First-principles data

ZrTiCoPd [P4mm] / DFT-r2SCAN / states at the Fermi level: 0.58 per eV per atom